Simulation summary

Within HSE06, SrCa2Si in P4/mmm is found to have a formation energy of -0.10 eV/atom.